First-principles data

formula; functional; n-SBH [eV]
W(110) on CaWO4(001); r²SCAN+rVV10 with HSE06 band edges; 1.35